DFT results

* low-density non-crystalline InGaZnO4 (mass density 5.24 g/cm³), Ga atom (bonded to 4 O; 3.97 Å from the defect) at an O vacancy (charge 0; the missing O was bonded to 1 Ga and 3 Zn; nearest metals Ga at 1.6 Å, Zn at 1.7 Å, Zn at 2.5 Å, Zn at 2.6 Å and Zn at 3.7 Å): HSE06 on r2SCAN geometries (remark: such values missed their lab check; a learned potential made the glass) ⁷¹Ga quadrupole coupling constant (C_Q) -12.6 MHz
* a-Ga2O3, Ga atom (bonded to 6 O; to 5 O without the defect; 3.89 Å from the defect) at an O vacancy holding one H (charge -1; as H on metal; the missing O was bonded to 3 Ga; nearest metals Ga at 1.7 Å, Ga at 1.9 Å, Ga at 2.3 Å, Ga at 3.4 Å and Ga at 3.6 Å): HSE06 on r2SCAN geometries (remark: such values missed their lab check; a learned potential made the glass; metals trap two of the electrons, and in HSE06 such forms are almost never as stable as charge +1) ⁷¹Ga quadrupole coupling constant (C_Q) 6.4 MHz